Compound; Case; Theory; Remark; log10 of the pre-exponential factor for the reaction from the adsorbed state in s⁻¹ at 250 °C; log10 of the first-order rate constant for reaction of the adsorbed species, in s⁻¹, at 250 °C
clean (100) surface of TiN; "reaction Ru(cymene)(chd) → Ru(cymene)* + chd* (Ru(cymene)(chd) = (1,3-cyclohexadiene)(p-cymene)ruthenium) at a full inhibitor layer of acetylacetone (enol) (bound by Hacac → C5H7O2* + ½ H2; 3.4 per nm²), less one molecule per cell,, 1.78 nm² supercell, gas pressure 10 Pa"; transition-state theory on r2SCAN+rVV10; "not checked against measurements; from a constrained structure, not a true saddle; its electronic state is in doubt; with estimated vibrations"; 12.6; -33.8
clean W(110); "reaction Mo(cht)(CO)3 → C10H7MoO3* + H* (by C-H scission; Mo(cht)(CO)3 = tricarbonyl(cycloheptatriene)molybdenum) at a full inhibitor layer of pyridine (bound by pyridine → C5H4N* + ½ H2; 4.7 per nm²), 1.48 nm² supercell, gas pressure 10 Pa"; transition-state theory on r2SCAN+rVV10; "not checked against measurements; the inhibitors move aside, over an unknown barrier; the reference layer relaxed to a lower form; with estimated vibrations"; 9.4; -16.0